Simulation summary

gaseous Zr(OH), name: hydroxozirconium
functional: PBE0-D3(BJ)//ωB97X-D3(BJ)
remark: not checked against measurements
vertical ionisation energy (VIE): 6.01 eV
adiabatic ionization potential: 5.99 eV
EA_vert: 0.53 eV
AEA: 0.64 eV
anion VDE: 0.75 eV

amorphous 5:1:3 indium-gallium-zinc oxide, O atom (bonded to 2 In, 1 Ga and 1 Zn at 2.02 to 2.40 Å), pristine structure from quench run 4
functional: r²SCAN with semicore states
remark: such values missed their lab check; a learned potential made the glass
NQCC C_Q for ¹⁷O: 4.67 MHz

SnAuLi2 [F-43m], relaxed using the r2SCAN functional
functional: LAK + Boltzmann transport with a constant mean free path
remark: not checked against measurements
transverse Lorentz-force magnetoresistance Δρ/ρ (mean over three axes, B × MFP = 100 T nm): 0.65 %
transverse Lorentz-force magnetoresistance Δρ/ρ (mean over three axes, B × MFP = 1000 T nm): 22 %
longitudinal orbital magnetoresistance Δρ/ρ at Bℓ = 100 T nm, averaged over three axes: 0.65 %
longitudinal orbital magnetoresistance Δρ/ρ at Bℓ = 1000 T nm, averaged over three axes: 18 %

α-In2Se3 bilayer with outward-facing fourfold-coordinated sides along the AbBcA BaCcB → AbBcA CbAaC sliding path, biaxially strained by -4%, stacking written from the bottom layer up, anion sites capitalized
functional: optB86b-vdW
remark: the same calculation in r2SCAN+rVV10 missed its lab check; a layer's own planes slip at some shifts, so it may keep its form only by symmetry; sensitive to the choice of valence shells
shear domain-wall width w from the Frenkel-Kontorova (FK) model: 3.62 nm